r2SCAN+rVV10 run on single Fe adatom on the Cu(100) surface finished: adatom–Cu bond length (shortest) at the most stable site = 2.40 Å, adatom z coordinate at its ground-state site, with the clean surface's topmost atom at z = 0 = 1.59 Å, Bader charge q in the most favorable site = 0.33 e, absolute Hirshfeld spin moment of the adatom at its most stable site = 3.49 μ_B